Simulation summary

| Crystal | Space group | Theory | Remark | Highest optical phonon frequency at Γ [cm-1] |
|---|---|---|---|---|
| monoclinic thorium triselenide | #11 | r2SCAN+rVV10 | without LO-TO splitting | 288 |
| tetragonal lead(II) oxide | #129 | r2SCAN | without LO-TO splitting | 414 |
| Zn(OH)I | Cc | r2SCAN+rVV10 | without LO-TO splitting | 3677 |
| triclinic LiMoS₂ | #2 | r2SCAN+rVV10 | without LO-TO splitting | 428 |
| rhombohedral lead magnesium tungstate | #146 | HSE06 | without LO-TO splitting | 842 |
| cubic AsRuV | #216 | r2SCAN | without LO-TO splitting | 259 |
| orthorhombic CdGeLi₂O₄ | #31 | r2SCAN | without LO-TO splitting | 773 |
| Li2CdTiO4 | I-42m | r2SCAN | without LO-TO splitting | 737 |
| rhombohedral sodium tribromide | #166 | r2SCAN | without LO-TO splitting | 176 |
| cadmium metagermanate ilmenite | #148 | r2SCAN | without LO-TO splitting | 704 |
| tetragonal AlF₆LiRb₂ | #139 | r2SCAN | without LO-TO splitting | 606 |
| orthorhombic Br₂HgLi₂S | #36 | r2SCAN+rVV10 | without LO-TO splitting | 366 |
| rhombohedral Te₂TlY | #166 | r2SCAN+rVV10 | without LO-TO splitting | 178 |
| orthorhombic Al₂PbS₄ | #66 | r2SCAN | without LO-TO splitting | 513 |
| triclinic AsFO₅Th₂ | #2 | r2SCAN+rVV10 | without LO-TO splitting | 746 |
| Tl2CdSiTe4 | I-42m | PBEsol | without LO-TO splitting | 325 |
| tetragonal zinc cadmium thiocyanate | #82 | r2SCAN | without LO-TO splitting | 2225 |
| monoclinic Be₂K₂S₄Te | #12 | r2SCAN | without LO-TO splitting | 601 |
| NiAs2 | C2/c | r2SCAN+rVV10 | without LO-TO splitting | 322 |
| trigonal Ga₈S₉ | #164 | r2SCAN | without LO-TO splitting | 452 |
| hexagonal F₃HgRb | #194 | r2SCAN | without LO-TO splitting | 524 |
| RbBi2F7 | Pmmn | r2SCAN | without LO-TO splitting | 439 |
| Pb6O(BO3)3F | Pbcm | r2SCAN | without LO-TO splitting | 1373 |
| sulvanite-type copper tantalum selenide | - | r2SCAN | without LO-TO splitting | 280 |
| orthorhombic F₅RbTi | #59 | r2SCAN | without LO-TO splitting | 690 |
| wolframite-type ScNbO4 | P2/c | PBEsol | without LO-TO splitting | 807 |
| orthorhombic GeOsS | #31 | r2SCAN | without LO-TO splitting | 446 |
| hexagonal BaNaP | #189 | r2SCAN+rVV10 | without LO-TO splitting | 215 |
| monoclinic Hf₃O₉Ra₂Sr | #14 | r2SCAN | without LO-TO splitting | 811 |
| orthorhombic Ba₃O₇Ti₂ | #42 | r2SCAN | without LO-TO splitting | 616 |
| MoO3·H2O | P-1 | r2SCAN+rVV10 | without LO-TO splitting | 3644 |
| CaZn(SCN)4 | P-1 | r2SCAN | without LO-TO splitting | 2167 |